GGA-PBE gives the (111) surface of α-Sn (H-terminated 11.5 Å slab) (remark: doubtful) a N(E) within ~0.2 eV of EF of 0.028 states/eV per atom.